Calculated properties

| Compound | Symmetry | System | Functional | Remark | Result |
|---|---|---|---|---|---|
| a-GaZnO (Ga:Zn = 1:1) | - | Ga atom (neighbours O at 1.79, 1.83, 1.86 and 1.86 Å; nearest metal Ga at 3.11 Å), undefected host, quenched structure no. 6 | r²SCAN | not checked against measurements; a learned potential made the glass | initial-state Ga 1s core-level shift (CLS) from the mean Ga binding energy in the defect-free film -0.22 eV |
| unpassivated θ-TaN(0001), Ta-terminated | - | ordered monolayer of the amine C10H6F17N (R-NH2 → RNH2*, R = 1H,1H,2H,2H-perfluorodecyl), areal density 2.69 nm⁻², 1-molecule supercell | BEEF-vdW on rev-vdW-DF2 geometries | not checked against measurements; the uncoated surface has a lower, rebuilt form | reaction energy per molecule relative to the uncoated surface and gas-phase molecules (negative = favorable) -1.66 eV |
| cubic diamond (C) | - | point defect S_C, charge +1, spin 1/2, about C3v symmetry, nucleus: C with 4 C at 1.54 to 1.56 Å, 2.83 Å from the atom with the most spin, mean of 3 alike | r²SCAN on HSE06 geometries | - | site spin magnetisation (Voronoi-cell integration) 0.005 electrons |
| zincblende SiC | - | Al_Si-Al_Si, 3C polytype, charge -1, spin 1/2, about C2v symmetry, nucleus: Al with 4 C at 1.96 to 2.01 Å, part of the defect, 2.01 Å from the atom with the most spin, mean of 2 alike | PBEsol on HSE06 geometries | the isotropic part lacks core polarization | isotropic component of the aluminum-27 hyperfine interaction -10.0 MHz; ²⁷Al anisotropic hyperfine constant b (A∥ = a + 2b) 6.49 MHz |
| adsorbate-free β-Ga2O3(010) | - | surface O atom (bonded to H and 2 Ga; level with the adsorbate-free surface's top heavy atom) beside the adsorbed product of the step H2O → OH* + H* (H2O dissociates at a bond to H), 0.73 nm⁻² coverage | PBEsol ΔSCF on r²SCAN+rVV10 geometries | its lab check passed, but had no case like this; the surface is metastable, as it has a lower form; the product may have lower forms | O 1s binding energy (referenced to the vacuum level of the adsorbate-free surface, calibrated to one measured line) 538.56 eV; oxygen 1s core-electron binding energy shift (ΔCEBE) from the same level in the substrate 2.14 eV |
| O-vacancy defect near the interface of an amorphous La2O3 film on amorphous HfO2 | - | 1.2 Å from interface 1 in a-La2O3, coordinated by 1 Hf and 3 La | HSE06 | one site in one model; includes a wider rearrangement of the stack; not converged with the cell's size; a lower structure may be missing; this method missed its lab check; includes rebonding | Franck–Condon (vertical) transition level from charge +2 to +1, above Ev of a-La2O3 4.60 eV; E_relax after vertical transition (+2 → +1) 1.22 eV; Franck–Condon (vertical) transition level from charge +1 to +2, above Ev of a-La2O3 1.93 eV; E_relax after vertical transition (+1 → +2) 1.44 eV; mass-weighted structural difference between the equilibrium geometries in charge states +2 and +1 31.8 amu^½ Å |
| C2H5 adsorbate on NiAl(100), Al-terminated | - | - | rev-vdW-DF2 | - | net atoms-in-molecules (AIM) charge of the adsorbate -0.76 e; work function change upon adsorption at one adsorbate per 1.0 nm² -0.05 eV; maximum harmonic vibrational wavenumber of the adsorbate 2966 cm⁻¹ |
| HfO2 in the tetragonal P42/nmc phase with 6.25% yttrium and 6.25% tantalum substitution on the cation sublattice | - | Hf28Y2Ta2O64 SQS supercell, one configuration, matched to the polar phase's (001) plane at -2% biaxial strain, own lowest-energy orientation | HSE06 on r²SCAN+rVV10 geometries | not checked against measurements; the tetragonal cell is distorted, and is tetragonal only on average | highest occupied electronic level measured from that of the polar Pca2_1 film, with energies lined up at the anions -0.11 eV; E_CBM − E_CBM(polar Pca21 film), aligned at the anions 0.09 eV |
| La interstitial in a-Nb2O5 | - | in charge state +3, mean value across supercells | DD-PBE0 on r²SCAN geometries | not checked against measurements; a learned potential made the glass; a lower path may be missing; the glass settles at the lowest site, which raises the barrier | overall barrier to travel 10 Å from the most stable position 2.82 eV |
| Si | - | Sn_Si-S_Si, charge +1, spin 1/2, about C3v symmetry, nucleus: Si with 4 Si at 2.36 Å, 5.86 Å from the atom with the most spin, mean of 6 alike | PBEsol on HSE06 geometries | probably depends on the cell's size | site spin magnetisation (Voronoi-cell integration) 0.007 electrons |
| monoclinic ZrO2 | P21/c | C on O's site next to Cl on O's site, charge 0, spin 1/2, on the O site with 4 Zr at a mean 2.21 Å and the O site with 3 Zr at a mean 2.09 Å, about C1 symmetry, nucleus: Cl with 3 Zr at 2.43 to 2.58 Å, 1 C at 2.49 Å and 3 O at 2.67 to 2.78 Å, part of the defect, 2.49 Å from the atom with the most spin | HSE06 | this charge is never the stable one; the isotropic part lacks core polarization; in a test radical the isotropic part was over 25% off the all-electron value | isotropic hyperfine parameter A_iso of chlorine-35 67.8 MHz; anisotropic HFCC b for ³⁵Cl (A∥ = a_iso + 2b) 15.3 MHz |
| a-GaZnO (Ga:Zn = 5:1) | - | Ga atom (bonded to 4 O; 3.37 Å from the defect) at interstitial H (charge +1; as a hydroxyl; nearest metals Ga at 2.3 Å, Ga at 2.4 Å, Ga at 2.5 Å, Ga at 2.6 Å and Ga at 3.4 Å) | LAK on r²SCAN geometries | such values missed their lab check; a learned potential made the glass; includes a lasting rearrangement of the glass | ⁷¹Ga C_Q 20.0 MHz |
| monoclinic HfO2 | No. 14 | Sn_Hf-Ba_Hf, charge -1, spin 1/2, about C1 symmetry, nucleus: Ba with 8 O at 2.38 to 3.21 Å, part of the defect, 4.43 Å from the atom with the most spin | HSE06 | the isotropic part lacks core polarization | principal ¹³⁷Ba hyperfine value (smallest in size) 54.9 MHz; principal ¹³⁷Ba hyperfine value (middle in size) 55.2 MHz; principal ¹³⁷Ba hyperfine value (largest in size) 127 MHz |
| SiO2 on Si(001) | - | Si atom (bonded to 1 H at 1.69 Å and 4 Si at 2.34 to 2.54 Å; bonded to the added H; 8.0 Å into the Si from the other interface) at interstitial H (charge -1; 8.9 Å into the Si from the interface) in a stack | HSE06 | one small model of the interface | net charge on Si from ground-state IAO population analysis 0.08 e |
| the gas-phase insertion Sn(CH3)4 + SiCl2 → Sn(SiCl2CH3)(CH3)3 | - | - | transition-state theory with Eckart tunneling on CCSD(T)//ωB97X-D3(BJ) | the same calculation in ωB97M-V missed its lab check on rates; may be far slower at low pressure; its basis overbinds saddles with such heavy atoms, so the barrier is probably too low | log10 k at 100 °C (high-pressure limit, k in cm³ molecule⁻¹ s⁻¹) -22.3; log10 k at 200 °C (high-pressure limit, k in cm³ molecule⁻¹ s⁻¹) -20.7; log10 k at 300 °C (high-pressure limit, k in cm³ molecule⁻¹ s⁻¹) -19.6; log10 k at 400 °C (high-pressure limit, k in cm³ molecule⁻¹ s⁻¹) -18.8 |
| otherwise bare GaAs(001)-c(4×4)α surface | - | reaction C2H5* + H* → C2H6(g) (recombinative desorption) at the two atoms of one dimer (Ga-C2H5 and As-H), dimer located midway along its block, lateral cell area 1.28 nm² | HSE06-D3(BJ)//r²SCAN+rVV10 | not checked against measurements; the surface rearranged as it relaxed | ΔE to the non-interacting products (reaction energy) -0.11 eV; reaction energy with products still adsorbed -0.44 eV; desorption energy E_des (gaseous product) 0.34 eV |
| rhombohedral BaTiO3 | No. 160 | point defect Sc_Ba | HSE06 | this method missed its lab check on levels | PL band width W(300 K) for hole capture by the 0 state 0.68 eV |
| HCN adsorbate on the silicon-terminated (10-12) face of NbSi2 already covered by 3.9 additional silicon atoms per square nanometer | - | A = 1.53 nm² | RPBE//rev-vdW-DF2 | the same calculation in rev-vdW-DF2 missed its lab check on clean surfaces; the search may have missed a lower arrangement of the layer; the clean surface was searched harder than the layer | adsorption energy penalty vs. the clean surface (positive = weaker binding) 0.69 eV |
| clean Cu(111) | - | Cl atom (in Cl3W; bonded to W; one of 3 alike) of the adsorbed product of the step WCl4* → WCl3* + Cl* (earlier: WCl5 dissociates at its bond to Cl), 1.14 nm⁻² coverage | RPBE ΔSCF on r²SCAN+rVV10 geometries | not checked against measurements; the product may have lower forms | Cl 2p3/2 BE shift (after adding the work function of the surface without adsorbates, reference: Cl attached to H in HCl vapor) -4.03 eV |
| MgO with a hydroxylated (111) face carrying bridging OH at an areal density of 13.1 nm⁻² | - | surface O atom (bonded to H and Mg, and to Si of the adsorbate; donating an H bond to O; 0.7 Å above the adsorbate-free surface's top heavy atom) beside intact adsorbed SiH2Cl2, 1.09 nm⁻² coverage | PBEsol ΔSCF on r²SCAN+rVV10 geometries | its lab check passed, but had no case like this; at best metastable, as a reacted form is lower; a bond of the surface opens | O 1s binding energy (referenced to the vacuum level of the adsorbate-free surface, calibrated to one measured line) 535.38 eV; oxygen 1s core-electron binding energy shift (ΔCEBE) from the same level in the substrate 3.02 eV |
| Ru(hfac)2(CO)2 adsorbed on Ru(0001) precovered with 13.2 Al per nm² | - | 1.59 nm² cell, hfac: hexafluoroacetylacetonate | rev-vdW-DF2 | the surface itself rearranges; an adsorbed state may be short-lived; the search may have missed a lower arrangement of the layer | net atoms-in-molecules (AIM) charge of the adsorbate -3.71 e; adsorption-induced work function change 0.56 eV; maximum harmonic vibrational wavenumber of the adsorbate 3158 cm⁻¹ |
| free-standing (010) slab of antipolar orthorhombic (Pbca) Hf0.5Zr0.5O2 with 6 cation layers | - | Miller indices referred to a 10.0 × 5.2 × 5.1 Å cell, alternating Hf and Zr planes, 2 HF adsorbed per 51 Å² cell on each surface | r²SCAN+rVV10 | the same calculation in HSE06 missed its lab check; sensitive to the arrangement of H; the k-mesh can miss a band edge | IP (bulk VBM, higher-vacuum-level side) 7.83 eV; bulk-based ionization potential (IP) of the surface with lower E_vac 7.76 eV |
| bixbyite Y2O3 | - | H_i-F_O, charge 0, C1 symmetry, local vibrational mode: the highest of 3 | HSE06 at r²SCAN's lattice | - | harmonic vibrational frequency (80-site supercell, single k-point) 1241 cm⁻¹ |
| silver interstitial close to the amorphous Al2O3/amorphous InGa3Zn2O8 interface | - | a-InGa3Zn2O8, 1.5 Å from interface 2, bonding 4 O (charge +3) / 3 O + 1 Zn (charge +1) | HISS | one site in one model; includes a wider rearrangement of the stack; the defect moves or rebonds away from this site; not converged with the cell's size | Et − Ev (+3/+2), a-InGa3Zn2O8 1.08 eV; Et − Ev (+2/+1), a-InGa3Zn2O8 1.31 eV |